When Li2GeTeO6 in R3 is calculated with r²SCAN, the electronic contribution to the dielectric constant from r2SCAN is 3.32.